Ba2SnPbAs2I2 (Pmm2), 1 + 1 superlattice; DFT (PBE); mass density 4.080 g/cm³; mean nearest-neighbor separation 3.040 Å; a 4.437 Å; b lattice parameter 5.461 Å; c lattice constant 16.87 Å; average bond length from Pb to its 2 closest atoms 2.824 Å
AlVSe2S2 (No. 6), 1 + 1 superlattice; PBE+D3(BJ); mass density 4.371 g/cm³; mean nearest-neighbor separation 2.374 Å; a 5.762 Å; b lattice parameter 3.287 Å; c lattice constant 6.017 Å; cell angle beta (conventional cell) 90.56 degrees
WSiGe (No. 59), 2 + 2 superlattice; DFT (PBE); mass density 10.83 g/cm³; mean nearest-neighbor separation 2.642 Å; a 3.280 Å; b lattice parameter 8.072 Å; c lattice constant 6.593 Å; average bond length from Si to its 10 closest atoms 2.666 Å
BaSrMg4Bi4 (P-3m1), 2 + 2 superlattice; DFT (PBE); mass density 5.684 g/cm³; mean nearest-neighbor separation 3.089 Å; a 4.887 Å; c lattice constant 32.71 Å; average bond length from Ba to its 6 closest atoms 3.590 Å; average bond length from Sr to its 6 closest atoms 3.468 Å
HfTiH4 (No. 123), 1 + 1 superlattice; DFT (PBEsol); mass density 8.238 g/cm³; mean nearest-neighbor separation 1.943 Å; a 3.312 Å; c lattice constant 4.232 Å; average bond length from Ti to its 8 closest atoms 1.931 Å; average bond length from Hf to its 8 closest atoms 2.001 Å
Ag2Ga2SeSTe2 (No. 156), 1 + 1 superlattice; DFT (PBEsol); mass density 7.043 g/cm³; mean nearest-neighbor separation 2.714 Å; a 3.779 Å; c lattice constant 13.75 Å; average bond length from Se to its 6 closest atoms 2.727 Å; average bond length from S to its 6 closest atoms 2.657 Å
Al2Ga2P2AsSb (Cm), 2 + 2 superlattice; DFT (PBEsol); mass density 4.101 g/cm³; mean nearest-neighbor separation 2.409 Å; a 13.33 Å; b lattice parameter 4.016 Å; c lattice constant 6.948 Å; cell angle beta (conventional cell) 100.1 degrees
Si2SnGe (No. 25), 2 + 2 superlattice; DFT (PBEsol); mass density 4.289 g/cm³; mean nearest-neighbor separation 2.421 Å; a 4.055 Å; b lattice parameter 6.695 Å; c lattice constant 14.12 Å; average bond length from Ge to its 4 closest atoms 2.457 Å
Cd2ZnHgSe2Te2 (No. 7), 2 + 2 superlattice; DFT (PBE); mass density 5.981 g/cm³; mean nearest-neighbor separation 2.641 Å; a 7.702 Å; b lattice parameter 8.944 Å; c lattice constant 7.726 Å; cell angle beta (conventional cell) 109.4 degrees
Co2Ni2Si3Ge (No. 6), 1 + 1 superlattice; DFT (PBE); mass density 6.593 g/cm³; mean nearest-neighbor separation 2.293 Å; a 5.276 Å; b lattice parameter 3.198 Å; c lattice constant 5.853 Å; cell angle beta (conventional cell) 90.08 degrees
SnPbSi4Ge6 (Pmm2), 1 + 1 superlattice; DFT (PBEsol); mass density 5.075 g/cm³; mean nearest-neighbor separation 2.442 Å; a 4.058 Å; b lattice parameter 12.20 Å; c lattice constant 5.777 Å; average bond length from Sn to its 4 closest atoms 2.625 Å
Co3SiGe (No. 156), 2 + 2 superlattice; DFT (PBEsol); mass density 7.700 g/cm³; mean nearest-neighbor separation 2.280 Å; a 3.806 Å; c lattice constant 9.541 Å; average bond length from Ge to its 3 closest atoms 2.338 Å; average bond length from Si to its 3 closest atoms 2.276 Å
Li2Zn3Te4 (No. 215); DFT (LDA); mass density 5.334 g/cm³; mean nearest-neighbor separation 2.622 Å; a 6.076 Å; average bond length from Li to its 4 closest atoms 2.631 Å
Ag2InGaSe4 (No. 17), 2 + 2 superlattice; DFT (r2SCAN); mass density 5.617 g/cm³; mean nearest-neighbor separation 2.527 Å; a 6.097 Å; b lattice parameter 11.47 Å; c lattice constant 6.056 Å; average bond length from In to its 4 closest atoms 2.602 Å
VSnSe2S2 (No. 6), 1 + 1 superlattice; PBE+D3(BJ); mass density 5.085 g/cm³; mean nearest-neighbor separation 2.448 Å; a 5.703 Å; b lattice parameter 3.462 Å; c lattice constant 6.483 Å; cell angle beta (conventional cell) 91.82 degrees
IrNiPtCu3 (No. 156), 2 + 2 superlattice; DFT (PBE); mass density 13.36 g/cm³; mean nearest-neighbor separation 2.585 Å; a 2.669 Å; c lattice constant 25.65 Å; average bond length from Pt to its 12 closest atoms 2.708 Å; average bond length from Ni to its 12 closest atoms 2.606 Å
Mg2Zn2S2SeTe (P1), 2 + 2 superlattice; DFT (PBE); mass density 3.766 g/cm³; mean nearest-neighbor separation 2.453 Å; a 6.699 Å; b lattice parameter 7.143 Å; c lattice constant 8.294 Å; average bond length from Zn to its 4 closest atoms 2.481 Å
CaLa (No. 123), 3 + 3 superlattice; DFT (PBEsol); mass density 4.007 g/cm³; mean nearest-neighbor separation 3.632 Å; a 3.701 Å; c lattice constant 16.24 Å; average bond length from Ca to its 12 closest atoms 3.817 Å; average bond length from La to its 12 closest atoms 3.675 Å
Re2SSeTe2 (P3m1); rev-vdW-DF2; mass density 9.571 g/cm³; mean nearest-neighbor separation 2.553 Å; a 3.313 Å; c lattice constant 13.48 Å; average bond length from Re to its 6 closest atoms 2.609 Å
Sn2Ge2S3Se4Te (No. 156), 2 + 2 superlattice; r2SCAN+D3(BJ); mass density 5.349 g/cm³; mean nearest-neighbor separation 2.597 Å; a 3.674 Å; c lattice constant 24.50 Å; average bond length from Sn to its 6 closest atoms 2.678 Å; average bond length from Ge to its 6 closest atoms 2.558 Å
Li2TaSbS6 (R3), 2 + 2 superlattice; DFT (PBEsol); mass density 4.430 g/cm³; mean nearest-neighbor separation 2.431 Å; a 6.276 Å; c lattice constant 33.55 Å; average bond length from Sb to its 6 closest atoms 2.552 Å; average bond length from Ta to its 6 closest atoms 2.427 Å
HfVO4 (No. 113), 2 + 2 superlattice; DFT (PBEsol); mass density 7.293 g/cm³; mean nearest-neighbor separation 1.942 Å; a 4.684 Å; c lattice constant 6.091 Å; average bond length from V to its 6 closest atoms 1.940 Å; average bond length from Hf to its 6 closest atoms 2.075 Å
MgGeAsP (No. 81), 2 + 2 superlattice; DFT (r2SCAN); mass density 3.621 g/cm³; mean nearest-neighbor separation 2.422 Å; a 5.856 Å; c lattice constant 10.85 Å; average bond length from As to its 4 closest atoms 2.512 Å; average bond length from P to its 4 closest atoms 2.447 Å
ZnPbHg2S2Te2 (No. 156), 1 + 1 superlattice; DFT (r2SCAN); mass density 6.714 g/cm³; mean nearest-neighbor separation 2.640 Å; a 4.296 Å; c lattice constant 15.37 Å; average nearest-neighbor distance for zinc atoms 2.382 Å; average nearest-neighbor distance for lead atoms 3.037 Å
Sc2TaNbO8 (No. 65), 1 + 1 superlattice; DFT (PBE); mass density 5.612 g/cm³; mean nearest-neighbor separation 2.007 Å; a 6.704 Å; b lattice parameter 6.925 Å; c lattice constant 6.268 Å; average bond length from Nb to its 6 closest atoms 2.010 Å
MoWS3Se (No. 156), 1 + 1 superlattice; PBE+D3(BJ); mass density 7.030 g/cm³; mean nearest-neighbor separation 2.426 Å; a 3.182 Å; c lattice constant 12.25 Å; average bond length from W to its 6 closest atoms 2.466 Å; average bond length from Mo to its 6 closest atoms 2.406 Å
ZnCdC2O6 (No. 148), 1 + 1 superlattice; DFT (PBEsol); mass density 4.781 g/cm³; mean nearest-neighbor separation 1.473 Å; a 4.797 Å; c lattice constant 15.57 Å; average bond length from Cd to its 6 closest atoms 2.303 Å; average bond length from Zn to its 6 closest atoms 2.097 Å
NbMoTiVSi4 (No. 25), 2 + 2 superlattice; DFT (PBEsol); mass density 5.767 g/cm³; mean nearest-neighbor separation 2.557 Å; a 3.089 Å; b lattice parameter 7.862 Å; c lattice constant 9.484 Å; average bond length from Nb to its 10 closest atoms 2.726 Å
Li2Mg2BiAs (No. 11), 2 + 2 superlattice; DFT (PBEsol); mass density 4.821 g/cm³; mean nearest-neighbor separation 2.714 Å; a 7.064 Å; b lattice parameter 4.037 Å; c lattice constant 8.369 Å; cell angle beta (conventional cell) 90.72 degrees
NaLiAl2S4 (No. 156), 2 + 2 superlattice; DFT (PBE); mass density 2.002 g/cm³; mean nearest-neighbor separation 2.280 Å; a 3.840 Å; c lattice constant 27.56 Å; average bond length from Li to its 3 closest atoms 2.335 Å; average bond length from Na to its 3 closest atoms 2.572 Å
MgCdSi2P4 (No. 82); DFT (r2SCAN); mass density 3.125 g/cm³; mean nearest-neighbor separation 2.329 Å; a 5.702 Å; c lattice constant 10.36 Å; average bond length from P to its 4 closest atoms 2.405 Å
GeNbCSn (No. 156); DFT (PBEsol); mass density 6.770 g/cm³; mean nearest-neighbor separation 2.210 Å; a 3.342 Å; c lattice constant 7.513 Å; average nearest-neighbor distance for niobium atoms 2.017 Å